Calculated properties

According to r²SCAN, PbS [C2/c] has an ε_elec from r2SCAN of 11.64. In the lab, PbS (cubic, Fm-3m) shows an electronic permittivity of 17.